Computed values

| Formula | Symmetry | System | Theory | Remark | Calculated band gap [eV] |
|---|---|---|---|---|---|
| tetragonal AlO6Pb2Ta | P4/mmm | - | GW (G0W0@HSE06) | - | 3.09 |
| rhombohedral Cu3Mg2O6Sb | R-3c | ε_biax = -2.4% in the (10-10) plane, all other strains zero | HSE06 hybrid DFT | - | 2.75 |
| orthorhombic Cl4Li2Mg | Cmmm | lattice fixed to that of Li2MgBr4 | HSE06 hybrid DFT | - | 6.60 |
| monoclinic Cr2O5Pb | P21/m | - | r2SCAN meta-GGA | not the ground state | 0.81 |
| triclinic C10H16N2O2 | P-1 | pressure: 1.5 GPa | GW (G0W0@PBEsol) | - | 5.05 |
| triclinic C4H5N3O5 | P-1 | -0.75% (001) biaxial strain | HSE06+D3 | - | 3.74 |
| cubic Br6InSc | Fm-3m | - | DD-r2SCANH | - | 2.79 |
| CsKNa2Te2 | P4mm | - | DD-RSH-CAM | - | 3.28 |